Q: What does LC-ωPBE-D3(BJ)/SMD//B3LYP-D4 with no outer waters give for the aqueous equilibrium [Co(NH2OH)(H2O)5]²⁺ + NH2OH ⇌ [Co(NH2OH)2(H2O)4]²⁺ + H2O (ligand, in any protonation state: hydroxylamine) (remark: the same calculation in ωB97M-V/SMD missed its lab check; the method's mean absolute error on like measurements is 8.8 log units)?
A: The log K for binding at 25 °C is 4.3.

Task: estimate the r2SCAN-D4/SMD//B3LYP-D4 with 12 explicit outer waters result for the solution equilibrium [La(H<sub>2</sub>O)<sub>9</sub>]^3+ + C<sub>5</sub>H<sub>7</sub>O<sub>2</sub>^- <=> [La(C<sub>5</sub>H<sub>7</sub>O<sub>2</sub>)(H<sub>2</sub>O)<sub>7</sub>]^2+ + 2 H<sub>2</sub>O with water as the solvent (ligand, in any protonation state: acetylacetonate) (remark: the same calculation in ωB97M-V/SMD missed its lab check; the method's mean absolute error on like measurements is 1.9 log units).
Answer: log K for binding at 25 °C 8.5

Q: What does r2SCAN-D4/SMD//B3LYP-D4 with no outer waters give for the anation of [Au(H<sub>2</sub>O)<sub>4</sub>]³⁺ by CH<sub>2</sub>N<sub>5</sub>⁻ in aqueous medium to yield [Au(CH<sub>3</sub>N<sub>5</sub>)(OH)(H<sub>2</sub>O)<sub>2</sub>]²⁺ and H<sub>2</sub>O (ligand, in any protonation state: 5-aminotetrazolate) (remark: the same calculation in ωB97M-V/SMD missed its lab check; the method's mean absolute error on like measurements is 8.8 log units)?
A: The log K for binding at 25 °C is 40.8.

Q: What does PBE0-D3(BJ)/SMD//B3LYP-D4 with 12 explicit outer waters give for the aqueous equilibrium [Ga(H2O)6]³⁺ + C10H12N2O8⁴⁻ ⇌ [Ga(C10H12N2O8)]⁻ + 6 H2O (ligand, in any protonation state: ethylenediaminetetraacetate) (remark: the same calculation in ωB97M-V/SMD missed its lab check; the method's mean absolute error on like measurements is 2.2 log units; a structure keeps a stray imaginary mode)?
A: The log K for binding at 25 °C is 41.4.

Task: estimate the DLPNO-CCSD(T)/CBS//B3LYP-D4 plus ωB97M-V/SMD solvation with no outer waters result for the aqueous complexation of [Sn(H<sub>2</sub>O)<sub>5</sub>]²⁺ by C<sub>3</sub>H<sub>4</sub>N<sub>2</sub> yielding [Sn(C<sub>3</sub>H<sub>4</sub>N<sub>2</sub>)(H<sub>2</sub>O)<sub>3</sub>]²⁺ + 2 H<sub>2</sub>O (ligand, in any protonation state: pyrazole) (remark: the same calculation in ωB97M-V/SMD missed its lab check; the method's mean absolute error on like measurements is 9.5 log units).
Answer: log K for binding at 25 °C 3.2

Task: estimate the DLPNO-CCSD(T)/CBS//B3LYP-D4 plus ωB97M-V/SMD solvation with no outer waters result for the aqueous equilibrium [SnF2(H2O)4]²⁺ + F⁻ ⇌ [SnF3(H2O)3]⁺ + H2O (remark: the same calculation in ωB97M-V/SMD missed its lab check; the method's mean absolute error on like measurements is 9.5 log units).
Answer: log K for binding at 25 °C 29.9

Q: What does PBE0-D3(BJ)/SMD//B3LYP-D4 with 12 explicit outer waters give for the reaction [Y(H<sub>2</sub>O)<sub>8</sub>]³⁺ + C<sub>4</sub>H<sub>4</sub>O<sub>6</sub>²⁻ ⇌ [Y(C<sub>4</sub>H<sub>4</sub>O<sub>6</sub>)(H<sub>2</sub>O)<sub>5</sub>]⁺ + 3 H<sub>2</sub>O in aqueous solution (ligand, in any protonation state: L-tartrate) (remark: the same calculation in ωB97M-V/SMD missed its lab check; the method's mean absolute error on like measurements is 2.2 log units)?
A: The log K for binding at 25 °C is 11.2.

Q: What does ωB97M-V/SMD//B3LYP-D4 with no outer waters give for the complexation equilibrium [Hg(H<sub>2</sub>O)<sub>6</sub>]²⁺ + C<sub>2</sub>H<sub>4</sub>NO<sub>2</sub>⁻ ⇌ [Hg(C<sub>2</sub>H<sub>5</sub>NO<sub>2</sub>)(OH)]⁺ + 5 H<sub>2</sub>O in water (ligand, in any protonation state: glycinate) (remark: this method missed its lab check; the method's mean absolute error on like measurements is 8.1 log units)?
A: The log K for binding at 25 °C is 18.8 and the standard reaction Gibbs energy at 25 °C is -107.5 kJ/mol.

Q: What does LC-ωPBE-D3(BJ)/SMD//B3LYP-D4 with no outer waters give for the anation of aqueous [CoCl<sub>3</sub>(H<sub>2</sub>O)<sub>3</sub>] by Cl⁻ to give [CoCl<sub>4</sub>(H<sub>2</sub>O)<sub>2</sub>]⁻ and H<sub>2</sub>O (remark: the same calculation in ωB97M-V/SMD missed its lab check; the method's mean absolute error on like measurements is 8.8 log units; a closed shell was kept, though an open one is lower; a structure keeps a stray imaginary mode)?
A: The log K for binding at 25 °C is 4.5.

Task: estimate the ωB97M-V/C-PCM//B3LYP-D4 with no outer waters result for the binding equilibrium C<sub>6</sub>H<sub>5</sub>O<sub>7</sub>³⁻ + [Pb(H<sub>2</sub>O)<sub>6</sub>]²⁺ ⇄ [Pb(C<sub>6</sub>H<sub>5</sub>O<sub>7</sub>)(H<sub>2</sub>O)<sub>2</sub>]⁻ + 4 H<sub>2</sub>O (aqueous) (ligand, in any protonation state: citrate) (remark: the same calculation in ωB97M-V/SMD missed its lab check).
Answer: log K for binding at 25 °C 31.6

Q: What does DLPNO-CCSD(T)/CBS//B3LYP-D4 plus ωB97M-V/SMD solvation with no outer waters give for [Al(H<sub>2</sub>O)<sub>6</sub>]3+ + Br- = [AlBr(H<sub>2</sub>O)<sub>5</sub>]2+ + H<sub>2</sub>O (aqueous) (remark: the same calculation in ωB97M-V/SMD missed its lab check; the method's mean absolute error on like measurements is 9.5 log units)?
A: The log K for binding at 25 °C is 2.8.

Q: What does ωB97M-V/SMD//B3LYP-D4 with no outer waters give for the reaction [Cu(C<sub>3</sub>H<sub>4</sub>N<sub>2</sub>)(H<sub>2</sub>O)<sub>5</sub>]²⁺ + C<sub>3</sub>H<sub>4</sub>N<sub>2</sub> ⇌ [Cu(C<sub>3</sub>H<sub>4</sub>N<sub>2</sub>)<sub>2</sub>(H<sub>2</sub>O)<sub>4</sub>]²⁺ + H<sub>2</sub>O in aqueous solution (ligand, in any protonation state: pyrazole) (remark: this method missed its lab check; the method's mean absolute error on like measurements is 8.1 log units)?
A: The log K for binding at 25 °C is 3.5 and the standard reaction Gibbs energy at 25 °C is -20.0 kJ/mol.

Q: What does PBE0-D3(BJ)/SMD//B3LYP-D4 with 12 explicit outer waters give for the reaction [La(H<sub>2</sub>O)<sub>9</sub>]³⁺ + C<sub>4</sub>H<sub>4</sub>O<sub>6</sub>²⁻ ⇌ [La(C<sub>4</sub>H<sub>4</sub>O<sub>6</sub>)(H<sub>2</sub>O)<sub>7</sub>]⁺ + 2 H<sub>2</sub>O in aqueous solution (ligand, in any protonation state: L-tartrate) (remark: the same calculation in ωB97M-V/SMD missed its lab check; the method's mean absolute error on like measurements is 2.2 log units)?
A: The log K for binding at 25 °C is 5.5.

Task: estimate the ωB97M-V/C-PCM//B3LYP-D4 with no outer waters result for the complexation equilibrium [Sn(H<sub>2</sub>O)<sub>5</sub>]²⁺ + C<sub>6</sub>H<sub>4</sub>O<sub>2</sub>²⁻ ⇌ [Sn(C<sub>6</sub>H<sub>4</sub>O<sub>2</sub>)(H<sub>2</sub>O)<sub>2</sub>] + 3 H<sub>2</sub>O in water (ligand, in any protonation state: catecholate) (remark: the same calculation in ωB97M-V/SMD missed its lab check).
Answer: log K for binding at 25 °C 53.1

Task: estimate the r2SCAN-D4/SMD//B3LYP-D4 with 12 explicit outer waters result for the complexation equilibrium [Ni(H<sub>2</sub>O)<sub>6</sub>]²⁺ + C<sub>5</sub>H<sub>7</sub>O<sub>2</sub>⁻ ⇌ [Ni(C<sub>5</sub>H<sub>7</sub>O<sub>2</sub>)(H<sub>2</sub>O)<sub>4</sub>]⁺ + 2 H<sub>2</sub>O in water (ligand, in any protonation state: acetylacetonate) (remark: the same calculation in ωB97M-V/SMD missed its lab check; the method's mean absolute error on like measurements is 1.9 log units).
Answer: log K for binding at 25 °C 10.6

Q: What does PBE0-D3(BJ)/SMD//B3LYP-D4 with 12 explicit outer waters give for the aqueous equilibrium [In(H2O)6]³⁺ + C4H13N3 ⇌ [In(C4H13N3)(H2O)3]³⁺ + 3 H2O (ligand, in any protonation state: diethylenetriamine) (remark: the same calculation in ωB97M-V/SMD missed its lab check; the method's mean absolute error on like measurements is 2.2 log units)?
A: The log K for binding at 25 °C is 16.8.

Task: estimate the LC-ωPBE-D3(BJ)/SMD//B3LYP-D4 with no outer waters result for Cl⁻ binding to [Ir(H2O)6]³⁺ in water to give [IrCl(H2O)5]²⁺ and H2O (remark: the same calculation in ωB97M-V/SMD missed its lab check; the method's mean absolute error on like measurements is 8.8 log units; a structure keeps a stray imaginary mode).
Answer: log K for binding at 25 °C 16.7

Task: estimate the r2SCAN-D4/SMD//B3LYP-D4 with 12 explicit outer waters result for the complexation equilibrium [Fe(C<sub>2</sub>H<sub>5</sub>NO<sub>2</sub>)(OH)(H<sub>2</sub>O)<sub>4</sub>]²⁺ + C<sub>2</sub>H<sub>4</sub>NO<sub>2</sub>⁻ ⇌ [Fe(C<sub>2</sub>H<sub>4</sub>NO<sub>2</sub>)<sub>2</sub>(H<sub>2</sub>O)<sub>2</sub>]⁺ + 3 H<sub>2</sub>O in water (ligand, in any protonation state: glycinate) (remark: the same calculation in ωB97M-V/SMD missed its lab check; the method's mean absolute error on like measurements is 1.9 log units).
Answer: log K for binding at 25 °C 6.2

Q: What does PBE0-D3(BJ)/SMD//B3LYP-D4 with no outer waters give for the anation of [Fe(H<sub>2</sub>O)<sub>6</sub>]³⁺ by C<sub>2</sub>H<sub>3</sub>N<sub>4</sub>⁻ in aqueous medium to yield [Fe(C<sub>2</sub>H<sub>4</sub>N<sub>4</sub>)(OH)(H<sub>2</sub>O)<sub>4</sub>]²⁺ and H<sub>2</sub>O (ligand, in any protonation state: 3-amino-1,2,4-triazole) (remark: the same calculation in ωB97M-V/SMD missed its lab check; the method's mean absolute error on like measurements is 8.8 log units)?
A: The log K for binding at 25 °C is 29.6.

Task: estimate the r2SCAN-D4/SMD//B3LYP-D4 with 12 explicit outer waters result for the aqueous equilibrium [Au(H2O)2]⁺ + S2O3²⁻ ⇌ [Au(S2O3)(H2O)]⁻ + H2O (ligand, in any protonation state: thiosulfate) (remark: the same calculation in ωB97M-V/SMD missed its lab check; the method's mean absolute error on like measurements is 1.9 log units).
Answer: log K for binding at 25 °C 19.6

Task: estimate the r2SCAN-D4/SMD//B3LYP-D4 with no outer waters result for the reaction [Fe(H<sub>2</sub>O)<sub>6</sub>]³⁺ + C<sub>3</sub>H<sub>3</sub>NS ⇌ [Fe(C<sub>3</sub>H<sub>3</sub>NS)(H<sub>2</sub>O)<sub>5</sub>]³⁺ + H<sub>2</sub>O in aqueous solution (ligand, in any protonation state: thiazole) (remark: the same calculation in ωB97M-V/SMD missed its lab check; the method's mean absolute error on like measurements is 8.8 log units).
Answer: log K for binding at 25 °C 1.1

Q: What does ωB97M-V/SMD//B3LYP-D4 with 12 explicit outer waters give for the solution equilibrium [Ga(H<sub>2</sub>O)<sub>6</sub>]^3+ + C<sub>3</sub>H<sub>6</sub>NO<sub>3</sub>^- <=> [Ga(C<sub>3</sub>H<sub>6</sub>NO<sub>3</sub>)(H<sub>2</sub>O)<sub>4</sub>]^2+ + 2 H<sub>2</sub>O with water as the solvent (ligand, in any protonation state: L-serinate) (remark: this method missed its lab check; the method's mean absolute error on like measurements is 1.8 log units)?
A: The log K for binding at 25 °C is 9.7 and the standard reaction Gibbs energy at 25 °C is -55.6 kJ/mol.

Task: estimate the PBE0-D3(BJ)/SMD//B3LYP-D4 with 12 explicit outer waters result for the solution equilibrium [In(H<sub>2</sub>O)<sub>6</sub>]^3+ + C<sub>9</sub>H<sub>6</sub>NO^- <=> [In(C<sub>9</sub>H<sub>6</sub>NO)(H<sub>2</sub>O)<sub>4</sub>]^2+ + 2 H<sub>2</sub>O with water as the solvent (ligand, in any protonation state: 8-hydroxyquinolinate) (remark: the same calculation in ωB97M-V/SMD missed its lab check; the method's mean absolute error on like measurements is 2.2 log units).
Answer: log K for binding at 25 °C 16.2

Q: What does PBE0-D3(BJ)/SMD//B3LYP-D4 with no outer waters give for the complexation equilibrium [Hg(H<sub>2</sub>O)<sub>6</sub>]²⁺ + C<sub>3</sub>H<sub>3</sub>N<sub>2</sub>⁻ ⇌ [Hg(C<sub>3</sub>H<sub>4</sub>N<sub>2</sub>)(OH)(H<sub>2</sub>O)]⁺ + 4 H<sub>2</sub>O in water (ligand, in any protonation state: pyrazole) (remark: the same calculation in ωB97M-V/SMD missed its lab check; the method's mean absolute error on like measurements is 8.8 log units)?
A: The log K for binding at 25 °C is 31.8.

Task: estimate the DLPNO-CCSD(T)/CBS//B3LYP-D4 plus ωB97M-V/SMD solvation with no outer waters result for the reaction [Al(H<sub>2</sub>O)<sub>6</sub>]³⁺ + C<sub>4</sub>H<sub>4</sub>O<sub>6</sub>²⁻ ⇌ [Al(C<sub>4</sub>H<sub>4</sub>O<sub>6</sub>)(H<sub>2</sub>O)<sub>4</sub>]⁺ + 2 H<sub>2</sub>O in aqueous solution (ligand, in any protonation state: L-tartrate) (remark: the same calculation in ωB97M-V/SMD missed its lab check; the method's mean absolute error on like measurements is 9.5 log units).
Answer: log K for binding at 25 °C 20.8

Task: estimate the ωB97M-V/SMD//B3LYP-D4 with 12 explicit outer waters result for the binding of F⁻ to [RuF5(H2O)]²⁻ in water to give [RuF6]³⁻ and H2O (remark: this method missed its lab check; the method's mean absolute error on like measurements is 1.8 log units).
Answer: log K for binding at 25 °C -4.7 and standard reaction Gibbs energy at 25 °C 26.7 kJ/mol

Q: What does LC-ωPBE-D3(BJ)/SMD//B3LYP-D4 with no outer waters give for the reaction [Fe(H<sub>2</sub>O)<sub>6</sub>]³⁺ + C<sub>4</sub>H<sub>4</sub>O<sub>6</sub>²⁻ ⇌ [Fe(C<sub>4</sub>H<sub>4</sub>O<sub>6</sub>)(H<sub>2</sub>O)<sub>4</sub>]⁺ + 2 H<sub>2</sub>O in aqueous solution (ligand, in any protonation state: L-tartrate) (remark: the same calculation in ωB97M-V/SMD missed its lab check; the method's mean absolute error on like measurements is 8.8 log units)?
A: The log K for binding at 25 °C is 24.2.

Q: What does ωB97M-V/SMD//B3LYP-D4 with 12 explicit outer waters give for the anation of aqueous [MoCl<sub>4</sub>(H<sub>2</sub>O)<sub>2</sub>] by Cl⁻ to give [MoCl<sub>5</sub>(H<sub>2</sub>O)]⁻ and H<sub>2</sub>O (remark: this method missed its lab check; the method's mean absolute error on like measurements is 1.8 log units)?
A: The log K for binding at 25 °C is -2.6 and the standard reaction Gibbs energy at 25 °C is 14.8 kJ/mol.

Task: estimate the PBE0-D3(BJ)/SMD//B3LYP-D4 with 12 explicit outer waters result for the reaction [Fe(H<sub>2</sub>O)<sub>6</sub>]³⁺ + H<sub>2</sub>P<sub>2</sub>O<sub>7</sub>²⁻ ⇌ [Fe(H<sub>2</sub>P<sub>2</sub>O<sub>7</sub>)(H<sub>2</sub>O)<sub>4</sub>]⁺ + 2 H<sub>2</sub>O in aqueous solution (ligand, in any protonation state: pyrophosphate) (remark: the same calculation in ωB97M-V/SMD missed its lab check; the method's mean absolute error on like measurements is 2.2 log units).
Answer: log K for binding at 25 °C 7.8

Task: estimate the r2SCAN-D4/SMD//B3LYP-D4 with no outer waters result for the aqueous equilibrium [Mo(H2O)6]³⁺ + Cl⁻ ⇌ [MoCl(H2O)5]²⁺ + H2O (remark: the same calculation in ωB97M-V/SMD missed its lab check; the method's mean absolute error on like measurements is 8.8 log units).
Answer: log K for binding at 25 °C 12.9

Task: estimate the r2SCAN-D4/SMD//B3LYP-D4 with 12 explicit outer waters result for the formation of [Zn(CH<sub>2</sub>N<sub>5</sub>)<sub>2</sub>(H<sub>2</sub>O)<sub>4</sub>] from [Zn(CH<sub>2</sub>N<sub>5</sub>)(H<sub>2</sub>O)<sub>5</sub>]⁺ and CH<sub>2</sub>N<sub>5</sub>⁻ in aqueous solution with loss of H<sub>2</sub>O (ligand, in any protonation state: 5-aminotetrazolate) (remark: the same calculation in ωB97M-V/SMD missed its lab check; the method's mean absolute error on like measurements is 1.9 log units).
Answer: log K for binding at 25 °C 2.7

Q: What does ωB97M-V/SMD//B3LYP-D4 with 12 explicit outer waters plus a DLPNO-CCSD(T) correction found without them give for [In(H<sub>2</sub>O)<sub>6</sub>]³⁺(aq) + C<sub>2</sub>H<sub>8</sub>N<sub>2</sub>(aq) ⇌ [In(C<sub>2</sub>H<sub>8</sub>N<sub>2</sub>)(H<sub>2</sub>O)<sub>4</sub>]³⁺(aq) + 2 H<sub>2</sub>O (ligand, in any protonation state: ethylenediamine) (remark: the same calculation in ωB97M-V/SMD missed its lab check; the method's mean absolute error on like measurements is 2.3 log units; a structure keeps a stray imaginary mode)?
A: The log K for binding at 25 °C is 13.8.